| formula | space group | functional | result |
|---|---|---|---|
| lanthanum diarsenide | No. 14 | the RPA on a reaction (on r2SCAN's orbitals) | RPA reaction energy for release of solid As 0.10 eV per As atom |
| perovskite CdVO3 | No. 62 | r²SCAN | modulus of rigidity (G) 86 GPa; modulus of elasticity in tension 227 GPa |